Simulation summary

vdW-DF2 run on hexafluoroacetylacetone (enol) adsorbed on TiN(111), with a full layer of O in the places of the next N, coverage 1.08 per nm², intact (remark: not checked against measurements; an idealized termination; a bond of the surface opens) finished: E_slab+ads − E_slab − E_ads,free = -1.36 eV
r²SCAN run on Si dangling-bond site (backing atoms Si, Si, O) with incorporated hydrogen in the vicinity of the interface of SiO2 with (001)-oriented Si, in the silicon, 1.3 Å away from interface 1 (remark: one site in one model; shallow levels aren't counted; a lower structure may be missing) finished: q for all EF within the Si band gap = 0.00 e
r2SCAN+rVV10 run on SiH3(NMe2) adsorbed on bare AlN(10-10), coverage 1.08 per nm², intact (remark: at best metastable, as a reacted form is lower in r2SCAN+rVV10) finished: shortest N-Al bond length between adsorbate and surface = 2.13 Å, shortest Si-N bond length between adsorbate and surface = 1.85 Å, shortest H-Al bond length between adsorbate and surface = 1.66 Å, largest Δd(Si-N) on adsorption = 0.275 Å, largest Δd(Si-H) on adsorption = 0.204 Å, largest Δd(C-N) on adsorption = 0.045 Å
RPBE on rescaled rev-vdW-DF2 geometries run on layer of atomic O on the Ni-terminated δ-Ni2Si(100) surface, axes b < a < c, 5.7 O atoms/nm² (remark: the same calculation in rev-vdW-DF2 missed its lab check on pure metals; the clean slab may be magnetic; metastable, as a structure with a displaced host atom lies lower) finished: mean adsorption energy per O atom (O taken from gaseous H2O minus H2, negative if exothermic) = 0.11 eV
r2SCAN+rVV10 run on SiH4 adsorbed on hydroxylated bixbyite Y2O3(111), with 3.1 bridging OH per nm², coverage 0.52 per nm², intact finished: adsorbate net charge from Bader analysis = 0.01 e, adsorption-induced vacuum level shift = 0.56 eV
scalar-relativistic PBE0 run on isolated system of one neutral potassium atom and one neutral cadmium atom, most stable electronic state found, E = 0 for the dissociated atoms (remark: not checked against measurements) finished: E_int at R = 1.2 Å = 63.67 eV, E_int at R = 1.3 Å = 44.18 eV, E_int at R = 1.4 Å = 30.95 eV, E_int at R = 1.5 Å = 21.93 eV, E_int at R = 1.6 Å = 15.77 eV, E_int at R = 1.8 Å = 8.553 eV
optB88-vdW//r2SCAN+rVV10 run on bare Cu(111), reaction [C6H13S]* + Ru(tmm)(CO)3 → [C6H13S]Ru(tmm)(CO)2* + CO (Ru(tmm)(CO)3 = tricarbonyl(trimethylenemethane)ruthenium) at a full inhibitor layer of hexanethiol (bound by HexSH → C6H13S* + ½ H2; 6.1 per nm²), 1.48 nm² cell (remark: not checked against measurements; a structure isn't fully relaxed; from a constrained structure, not a true saddle; its electronic state is in doubt) finished: ΔETS (vs. separated reactants) = 9.37 eV, ETS − EIS, with the adsorbed state as initial state (IS) = 9.74 eV
HSE06 on r2SCAN geometries run on InGaZnO4 quenched into the amorphous state at 3 K ps⁻¹, O atom (bonded to 1 In, 2 Ga and 1 Zn; 3.57 Å from the defect) at an O vacancy (charge 0; the missing O was bonded to 1 In, 1 Ga and 2 Zn; nearest metals Zn at 1.4 Å, Zn at 1.7 Å, In at 2.3 Å, Ga at 2.7 Å and Ga at 3.1 Å) (remark: such values missed their lab check; a learned potential made the glass; includes a lasting rearrangement of the glass) finished: ¹⁷O NMR quadrupolar coupling parameter C_Q = 3.63 MHz
GGA-PBEsol run on RhSi (rhodium monosilicide) (Pnma), randomly placed Si atoms on Rh sites, c = 12.0/100 per lattice site, or 24% relative to Rh sites only (remark: a cell changed shape, which a film might not allow) finished: ρ = 6.65 g/cc, relative volume difference from the pristine crystal with the same number of sites (uncertain by 0.5 percentage points or more) = 4.4 %
r2SCAN ΔSCF run on O-enriched TiN(001)/monoclinic HfO2(010)/TiN(001) heterostructure (O excess of 3.7 nm⁻²), O atom (bonded to 1 Al at 1.84 Å and 2 Hf at 2.02 to 2.15 Å; bonded to the added Al; 4.1 Å into the monoclinic HfO2(010) from the electrode's outer plane) at Al on Hf's site (3.3 Å into the monoclinic HfO2(010) from the electrode's outer plane) in a stack (remark: atoms' shifts narrowly missed their lab check; one small model of the interface; the oxide's binding energies are probably too high) finished: O 1s binding energy relative to the Fermi level, calibrated to one measured line = 530.52 eV
LAK on r2SCAN geometries run on a-InZnO (In:Zn = 1:5), O atom (bonded to 4 Zn; 3.51 Å from the defect) at interstitial H (charge +1; as a hydroxyl; nearest metals Zn at 2.5 Å, Zn at 2.5 Å, Zn at 2.5 Å, Zn at 2.6 Å and Zn at 2.7 Å) (remark: such values missed their lab check; a learned potential made the glass) finished: ¹⁷O NMR quadrupolar coupling parameter C_Q = -2.30 MHz
DD-RSH-CAM run on hexagonal lanthanum(III) oxide, vanadium at the La position (remark: less sure for a partly filled d or f shell; r2SCAN misplaces the host's 4f levels; a charge may not be stable; the host's gap may be too wide; this method missed its lab check) finished: charge-state transition level (-1/-2) referenced to the VBM = 5.63 eV, charge-state transition level (-1/-2) under the CBM = 0.65 eV, charge-state transition level (-2/-3) referenced to the VBM = 5.78 eV, charge-state transition level (-2/-3) under the CBM = 0.50 eV, charge-state transition level (-3/-4) referenced to the VBM = 6.02 eV, charge-state transition level (-3/-4) under the CBM = 0.26 eV